Simulation summary

With r2SCAN+rVV10, we obtain for the (211) surface of Sc3PbH [Pm-3m] a specific surface energy of 1.28 J/m2.

With r2SCAN, we obtain for HfP2(0 0 1) surface [No. 62] a specific surface energy of 1.39 J/m2.

Calculations on the (001) surface of CsAlSi [P4/nmm] with PBE yield a specific surface energy of 0.01 J/m2.

With PBE, we obtain for the (001) surface of LaCoSi [P4/nmm] a specific surface energy of 0.37 J/m2.

With r2SCAN, we obtain for Li2La3Rh7(10-11) surface [No. 166] a specific surface energy of 1.43 J/m2.

Calculations on SrCu4As2(10-14) surface [No. 166] with PBE yield a specific surface energy of 0.65 J/m2.

Calculations on the (101) surface of ThPtSi [I41md] with r2SCAN+rVV10 yield a specific surface energy of 1.92 J/m2.

Calculations on BaCu(1 0 1) surface [No. 62] with r2SCAN yield a specific surface energy of 0.44 J/m2.